DFT results

## monoclinic UGaI6 (C2/m)
r2SCAN+rVV10 results
avg. Bader charge (Ga): 0.70 e
avg. Bader charge (U): 1.94 e
avg. Bader charge (I): -0.44 e

## monoclinic AlGa2Ir2FeZr3 (Cm)
r2SCAN results
bulk modulus B0: 159 GPa

## SrPt2GaGe (P4/nmm)
r2SCAN results
Fermi-level density of states: 0.42 per eV per atom

## orthorhombic Sc2SbO (Pmmn)
r2SCAN results
cell volume per atom: 18 Å³/atom

## tetragonal AgSrPoF (P4/nmm)
HSE06 results
calculated bandgap energy: 1.3 eV

## Zr3As2P (Immm)
r2SCAN results
optical reflectivity R at 450 nm: 43 %
optical reflectivity R at 550 nm: 40 %
optical reflectivity R at 633 nm: 41 %
optical reflectivity R at 650 nm: 42 %

## monoclinic ZrPu3Pa2N6 (C2/m)
r2SCAN results
zz component of the Zr electric-field-gradient tensor in its principal axis system: 1.45 ×10²¹ V/m²
EFG asymmetry (Zr): 0.18
absolute value of eQV_zz/h at the zirconium nucleus: 6.18 MHz
maximum zirconium nuclear quadrupole resonance (NQR) frequency: 1.84 MHz

## CrZrF6 (I4/mmm)
r2SCAN+U results
in-plane (ab) hole effective mass: 39 mₑ
m*h,∥c: 22 mₑ

## tetragonal ZnPt6Mn (P4/mmm)
r2SCAN results
Js: 0.43 T
degree of spin polarisation at the Fermi energy: 13 %

## monoclinic Mn5C2 (C2/c)
r2SCAN results
ΔEf: 0.0 eV/atom

## Sr2Pt3CuGa4 (P-4m2)
r2SCAN results
PDOS(EF) of strontium 4d orbitals per eV per atom of Sr: 0.42
PDOS(EF) of platinum 5d orbitals per eV per atom of Pt: 0.28
PDOS(EF) of copper 3d orbitals per eV per atom of Cu: 0.11
PDOS(EF) of gallium 4s orbitals per eV per atom of Ga: 0.069
PDOS(EF) of gallium 4p orbitals per eV per atom of Ga: 0.50

## tetragonal PdNi9V2 (P4/mmm)
r2SCAN results
elastic modulus c11: 315 GPa
elastic modulus c12: 183 GPa
elastic modulus c13: 179 GPa
elastic modulus c33: 304 GPa
elastic modulus c44: 129 GPa
elastic modulus c66: 146 GPa

## orthorhombic AgCaSrSi3 (Fmmm)
r2SCAN results
interband imaginary permittivity ε″ at 3 eV: 14
interband imaginary permittivity ε″ at 5 eV: 7.0

## orthorhombic In4S3 (Pnnm)
r2SCAN+rVV10 results
electron effective mass m*: 0.23 mₑ

## monoclinic USrBr6 (C2/c)
r2SCAN+rVV10 results
magnitude of the U spin magnetic moment with spin-orbit coupling: 1.82 μB
total spin magnetic moment with spin-orbit coupling: 1.90 μB per formula unit

## rhombohedral PtLa2Se (R-3m)
r2SCAN+rVV10 results
wavelength of the reflectance dip: 580 nm
reflectivity at the dip: 14 %

## orthorhombic ZnK2Si (Cmcm)
r2SCAN results
r2SCAN band gap without spin-orbit coupling: 0.54 eV

## monoclinic CuMg11La (C2/m)
r2SCAN results
interband imaginary permittivity ε″ at 3 eV: 8.6
interband imaginary permittivity ε″ at 5 eV: 1.7

## monoclinic NiTa2S6 (C2/m)
r2SCAN+rVV10 results
avg. Bader charge (Ni): 0.51 e
avg. Bader charge (Ta): 2.10 e
avg. Bader charge (S): -0.79 e

## La2YAs3 (P-3m1)
r2SCAN+rVV10 results
cell volume per atom: 28 Å³/atom

## monoclinic GeV2I6 (C2/m)
HSE06 results
calculated bandgap energy: 2.7 eV

## tetragonal Ga4LaCa3 (P4/mmm)
r2SCAN results
interband imaginary permittivity ε″ at 0.5 eV: 33
interband imaginary permittivity ε″ at 0.75 eV: 27
interband imaginary permittivity ε″ at 1 eV: 19
interband imaginary permittivity ε″ at 1.25 eV: 19
interband imaginary permittivity ε″ at 1.5 eV: 21
interband imaginary permittivity ε″ at 2 eV: 19

## tetragonal Al2Fe2YB (P4/mmm)
r2SCAN results
plasma energy: 2.47 eV
root mean square (RMS) electron velocity on the Fermi surface: 2.63 ×10⁵ m/s
product of electrical resistivity ρ and carrier mean free path λ: 23.2 ×10⁻¹⁶ Ω m²
min. plasma freq.: 2.39 eV
maximum plasma frequency: 2.51 eV
resistivity × MFP along the best axis: 22.6 ×10⁻¹⁶ Ω m²

## tetragonal ZnAuNb (I4mm)
r2SCAN results
bulk modulus B0: 162 GPa